Simulation summary

compound & space group & case & functional & remark & result \\
\hline
amorphous Al$_2$O$_3$ film on amorphous InGaZn$_4$O$_7$ & - & O atom (bonded to 1 H at 0.96 Å, 2 Zn at 1.97 to 2.08 Å and 1 In at 2.22 Å; bonded to the added H; 2.9 Å into the amorphous InGaZn4O7 from the interface) at Al on Zn's site with added H (charge +2; 2.2 Å into the amorphous InGaZn4O7 from the interface) in a stack & HSE06 ΔSCF & atoms' shifts narrowly missed their lab check; one small model of the interface; includes a wider rearrangement of the stack & core-level O 1s binding-energy shift (relative to the mean line inside the amorphous InGaZn4O7 without the defect) 2.04 eV \\
orthorhombic Hf0.5Zr0.5O2 between TiN(111) electrodes & - & O atom (bonded to 2 Hf at 2.02 to 2.07 Å and 1 Zr at 2.14 Å; 3.5 Å into the orthorhombic Hf0.5Zr0.5O2 from the electrode's outer plane that the polarization points away from) in a stack & PBEsol ΔSCF on r²SCAN geometries & atoms' shifts narrowly missed their lab check; one small model of the interface; the stack's own moments are left out; the shift's zero is unsure by a few tenths of an eV & core-level O 1s binding-energy shift (relative to the mean line 3 to 5.5 Å from the metal in the orthorhombic Hf0.5Zr0.5O2) -0.28 eV; initial-state part of the O 1s shift (relative to the mean line 3 to 5.5 Å from the metal in the orthorhombic Hf0.5Zr0.5O2) -0.30 eV; final-state (screening) part of the O 1s shift (relative to the mean line 3 to 5.5 Å from the metal in the orthorhombic Hf0.5Zr0.5O2) 0.02 eV \\
4H-SiC & - & defect pair of an O interstitial and a N substitutional on C, 4H polytype, charge +1, on the C site with 4 Si at 1.88 to 1.90 Å, atom: O with 1 C at 1.42 Å and 1 Si at 1.59 Å, part of the defect & r²SCAN ΔSCF & such values missed their lab check & core-level O 1s binding-energy shift (relative to O on C's site at charge +2) -1.48 eV; initial-state part of the O 1s shift (relative to O on C's site at charge +2) -2.28 eV; final-state (screening) part of the O 1s shift (relative to O on C's site at charge +2) 0.80 eV \\
a-Ga$_2$O$_3$ & - & O atom (neighbours Ga at 1.92 Å (which has 5 O), Ga at 1.94 Å (6 O), Ga at 1.96 Å (5 O); 3.09 Å from the defect) at an O vacancy holding one H (charge +1; as H on metal; the missing O was bonded to 3 Ga; nearest metals Ga at 1.7 Å, Ga at 1.8 Å, Ga at 2.4 Å, Ga at 3.0 Å and Ga at 3.1 Å) & HSE06 ΔSCF on r²SCAN geometries & not checked against measurements; a learned potential made the glass; includes a lasting rearrangement of the glass; without the cell's charged background, about 0.2 eV higher per unit of positive charge & core-level O 1s binding-energy shift (relative to its element's mean in the defect-free film) -1.06 eV \\
a-InGaZnO$_4$ & - & O atom (neighbours Ga at 1.90 Å (which has 4 O), In at 2.13 Å (5 O), In at 2.14 Å (5 O); 2.67 Å from the defect) at an O vacancy (charge 0; the missing O was bonded to 1 In, 1 Ga and 1 Zn; nearest metals In at 1.8 Å, Zn at 1.9 Å, Ga at 2.3 Å, In at 2.9 Å and In at 3.5 Å) & r²SCAN ΔSCF & not checked against measurements; a learned potential made the glass & core-level O 1s binding-energy shift (relative to its element's mean in the defect-free film) 0.29 eV \\
alpha-Al2O3 & R-3c & Ge on Al's site next to a vacancy of Al, charge -2, atom: O with 2 Al at 1.80 Å and 1 Ge at 1.85 Å, 1.9 Å from the defect & HSE06 ΔSCF on r²SCAN geometries & such values missed their lab check & core-level O 1s binding-energy shift (relative to the perfect crystal) -1.02 eV \\
amorphous phase of In-Ga-Zn-O with 1:2:1 cation stoichiometry & - & O atom (neighbours Ga at 1.85 Å (which has 3 O), In at 2.10 Å (5 O), In at 2.22 Å (6 O); 2.73 Å from the defect) at an O vacancy holding one H (charge +1; as H on metal; the missing O was bonded to 1 In, 1 Ga and 1 Zn; nearest metals Ga at 1.7 Å, Zn at 1.9 Å, In at 2.9 Å, Zn at 3.5 Å and Ga at 3.5 Å) & r²SCAN ΔSCF & not checked against measurements; a learned potential made the glass; includes a lasting rearrangement of the glass; without the cell's charged background, about 0.2 eV higher per unit of positive charge & core-level O 1s binding-energy shift (relative to its element's mean in the defect-free film) 0.02 eV \\
Si(100)-(2×1) with one OH and one H coadsorbed on each dimer in a non-alternating arrangement along the row & - & O atom (in Cl2MoO2; bonded to Mo) of reacted MoO2Cl2 (inserted into a surface Si-Si bond), at a coverage of 0.85/nm² & r²SCAN ΔSCF on r²SCAN+rVV10 geometries & not checked against measurements; other products may be lower; less sure, as electrons probably drifted into a level that the hole pulls down & core-level O 1s binding-energy shift (relative to O bonded to Mo in gaseous MoO2Cl2) -2.99 eV; final-state (screening) part of the O 1s shift (relative to O bonded to Mo in gaseous MoO2Cl2) -2.67 eV \\
amorphous Al$_2$O$_3$ film on amorphous In$_3$GaZn$_2$O$_8$ & - & O atom (bonded to 3 Al at 1.74 to 2.02 Å; 4.8 Å from the defect's centre; 0.2 Å into the amorphous Al2O3 from the interface) at an O vacancy with added NH (charge 0; 1.1 Å into the amorphous In3GaZn2O8 from the interface) in a stack & HSE06 ΔSCF & atoms' shifts narrowly missed their lab check; one small model of the interface; includes this model's interface dipole & core-level O 1s binding-energy shift (relative to the mean line inside the amorphous In3GaZn2O8 without the defect) 0.62 eV \\
monoclinic HfO$_2$(001) film on an amorphous SiO$_2$ substrate & - & O atom (bonded to 1 H at 0.98 Å and 3 Hf at 2.13 to 2.55 Å; bonded to the added H; 3.1 Å into the monoclinic HfO2 from the interface) at an O vacancy with added 2 H (charge +4; 1.6 Å into the monoclinic HfO2 from the interface) in a stack & PBEsol ΔSCF on HSE06 geometries & atoms' shifts narrowly missed their lab check; one small model of the interface; the passivant doesn't stay bonded at the defect & core-level O 1s binding-energy shift (relative to the same atom without the defect) 3.10 eV; initial-state part of the O 1s shift (relative to the same atom without the defect) 2.54 eV; final-state (screening) part of the O 1s shift (relative to the same atom without the defect) 0.56 eV \\
α-cristobalite SiO2(101) with 4.9 single silanols per nm² & - & O atom (in C9H17HfN2O3; bonded to C and O) of the adsorbed product of the step O-Hf(C5H5)(NMe2)2* + O3 → O-Hf(NMe2)2(C5H5O3)* (earlier: HfCp(NMe2)3 binds at O-H and loses NMe2 as HNMe2), coverage 0.61 per nm² & PBEsol ΔSCF on r²SCAN+rVV10 geometries & not checked against measurements; the product may have lower forms; less sure, as electrons probably drifted into a level that the hole pulls down & core-level O 1s binding-energy shift (relative to O bonded to O in gaseous O3) -2.85 eV \\
amorphous SiO2 on amorphous InGaZnO4 & - & O atom (bonded to 1 Zn at 1.95 Å and 2 In at 2.01 to 2.08 Å; 5.7 Å into the amorphous InGaZnO4 from the interface) in a stack & HSE06 ΔSCF & atoms' shifts narrowly missed their lab check; one small model of the interface & core-level O 1s binding-energy shift (relative to the mean line inside the amorphous InGaZnO4) -0.35 eV \\
amorphous In-Zn-O with In:Zn = 1:1 & - & O atom (neighbours Zn at 1.96 Å (which has 4 O), Zn at 2.02 Å (4 O), In at 2.26 Å (5 O), In at 2.27 Å (6 O); 2.52 Å from the defect) at an O vacancy (charge +2; the missing O was bonded to 2 In and 1 Zn; nearest metals In at 2.1 Å, Zn at 2.2 Å, In at 2.3 Å, Zn at 2.9 Å and In at 2.9 Å) & r²SCAN ΔSCF & not checked against measurements; a learned potential made the glass; without the cell's charged background, about 0.2 eV higher per unit of positive charge & core-level O 1s binding-energy shift (relative to its element's mean in the defect-free film) 0.34 eV \\
MIM structure with a monoclinic HfO$_2$(010) dielectric, TiN(001) electrodes and 3.7 × 10¹⁴ cm⁻² of excess O & - & O atom (bonded to 3 Hf at 2.00 to 2.18 Å; 4.3 Å into the monoclinic HfO2(010) from the electrode's outer plane) in a stack & LAK ΔSCF on r²SCAN geometries & atoms' shifts narrowly missed their lab check; one small model of the interface; the shift's zero is unsure by a few tenths of an eV & core-level O 1s binding-energy shift (relative to the mean line 3 to 5.5 Å from the metal in the monoclinic HfO2(010)) -0.31 eV \\
amorphous HfO$_2$ film on amorphous In$_2$O$_3$ & - & O atom (bonded to 4 Hf at 2.13 to 2.28 Å; 4.8 Å into the amorphous HfO2 from the interface) in a stack & r²SCAN ΔSCF on HSE06 geometries & atoms' shifts narrowly missed their lab check; one small model of the interface; includes this model's interface dipole & core-level O 1s binding-energy shift (relative to the mean line inside the amorphous In2O3) -0.05 eV \\
a-SiO$_2$ between two TiN(001) contacts (1.7 extra O/nm²) & - & O atom (bonded to 2 Si at 1.62 to 1.64 Å with an angle of 142°; 3.5 Å into the amorphous SiO2 from the electrode's outer plane) in a stack & PBEsol ΔSCF on r²SCAN geometries & atoms' shifts narrowly missed their lab check; one small model of the interface; the shift's zero is unsure by a few tenths of an eV & core-level O 1s binding-energy shift (relative to the mean line 3 to 5.5 Å from the metal in the amorphous SiO2) 0.11 eV; initial-state part of the O 1s shift (relative to the mean line 3 to 5.5 Å from the metal in the amorphous SiO2) 0.02 eV; final-state (screening) part of the O 1s shift (relative to the mean line 3 to 5.5 Å from the metal in the amorphous SiO2) 0.09 eV \\
amorphous HfO$_2$ capacitor with Ti$_3$AlC(001) electrodes & - & O atom (bonded to 1 Al at 1.82 Å, 2 Ti at 1.99 to 2.23 Å and 1 Hf at 2.08 Å; 1.0 Å outside the electrode's outer plane) in a stack & LAK ΔSCF on r²SCAN geometries & atoms' shifts narrowly missed their lab check; one small model of the interface; the stack's own moments are left out; the shift's zero is unsure by a few tenths of an eV & core-level O 1s binding-energy shift (relative to the mean line 3 to 5.5 Å from the metal in the amorphous HfO2) -0.41 eV \\
amorphous In-Ga-O with In:Ga = 1:1 & - & O atom (neighbours Ga at 1.88 Å (which has 4 O), Ga at 1.90 Å (4 O), In at 2.09 Å (5 O); 2.52 Å from the defect) at interstitial H (charge -1; as H on metal; nearest metals Ga at 1.6 Å, In at 1.9 Å, Ga at 2.7 Å, In at 2.9 Å and Ga at 3.0 Å) & HSE06 ΔSCF on r²SCAN geometries & not checked against measurements; a learned potential made the glass; usually not the lowest form at this charge; without the cell's charged background, about 0.2 eV higher per unit of positive charge & core-level O 1s binding-energy shift (relative to its element's mean in the defect-free film) 0.22 eV \\
Si(001)/SiO$_2$/HfO$_2$ structure with aluminum incorporated in the gate dielectric & - & O atom (bonded to 2 Si at 1.61 to 1.62 Å with an angle of 132°; 2.9 Å into the amorphous SiO2 from the Si/SiO2 interface at the channel's upper face) in a stack & HSE06 ΔSCF & atoms' shifts narrowly missed their lab check; one small model of the interface & core-level O 1s binding-energy shift (relative to the mean line inside the amorphous SiO2 on the channel's upper face) -0.06 eV \\
baddeleyite (ZrO$_2$) & - & Bi substitutional on Zr, charge +1, atom: O with 1 Bi at 2.14 Å and 3 Zr at 2.21 to 2.31 Å, 2.1 Å from the defect & PBEsol ΔSCF on r²SCAN geometries & such values missed their lab check & core-level O 1s binding-energy shift (relative to the same site in the perfect crystal) 0.37 eV; core-level O 1s binding-energy shift (relative to the mean over O's sites in the perfect crystal) 0.59 eV \\
amorphous Al2O3 on amorphous InGa3Zn2O8 & - & O atom (bonded to 1 H at 0.99 Å, 1 Ga at 1.96 Å and 1 Zn at 2.21 Å; bonded to the added H; 4.0 Å into the amorphous InGa3Zn2O8 from the interface) at W on Ga's site with added H (charge +3; spin moment 1 μB; 2.7 Å into the amorphous InGa3Zn2O8 from the interface) in a stack & PBEsol ΔSCF on HSE06 geometries & atoms' shifts narrowly missed their lab check; one small model of the interface; the mean of any spin-split line; includes a wider rearrangement of the stack; a lower structure may be missing & core-level O 1s binding-energy shift (relative to the same atom without the defect) 1.95 eV \\
amorphous In-Zn oxide (In:Zn = 1:3) & - & O atom (of a hydroxyl; neighbours Zn at 2.05 Å (which has 4 O), Zn at 2.09 Å (4 O), Zn at 2.13 Å (5 O); H at 0.968 Å; 0.97 Å from the defect) at interstitial H (charge +1; as a hydroxyl; nearest metals Zn at 2.3 Å, Zn at 2.4 Å, Zn at 2.5 Å, Zn at 2.6 Å and Zn at 2.7 Å) & r²SCAN ΔSCF & a learned potential made the glass; without the cell's charged background, about 0.2 eV higher per unit of positive charge & core-level O 1s binding-energy shift (relative to its element's mean in the defect-free film) 1.42 eV \\
amorphous HfO$_2$ film on amorphous Al$_2$O$_3$ & - & O atom (bonded to 1 Al at 1.81 Å and 4 Hf at 2.06 to 2.71 Å; 2.3 Å from the defect's centre; 0.5 Å into the amorphous HfO2 from the interface) at an O vacancy (charge -1; spin moment 1 μB; 1.7 Å into the amorphous HfO2 from the interface) in a stack & HSE06 ΔSCF & atoms' shifts narrowly missed their lab check; one small model of the interface; the mean of any spin-split line; includes a wider rearrangement of the stack & core-level O 1s binding-energy shift (relative to the same atom without the defect) -0.25 eV \\
H_fcc/Ru(0001) at θ_H = 1 & - & O atom (in H2O2; bonded to H and O; donating an H bond to O) of reacted O3 (split into H2O2 (with H2 from the slab, on Ru) and O (on Ru)), at a coverage of 0.99/nm² & r²SCAN ΔSCF on r²SCAN+rVV10 geometries & not checked against measurements; other products may be lower & core-level O 1s binding-energy shift (relative to O bonded to 2 O in gaseous O3, after adding the adsorbate-free surface's work function) -10.54 eV; initial-state part of the O 1s shift (relative to O bonded to 2 O in gaseous O3, after adding the adsorbate-free surface's work function) -6.44 eV; final-state (screening) part of the O 1s shift (relative to O bonded to 2 O in gaseous O3, after adding the adsorbate-free surface's work function) -4.10 eV \\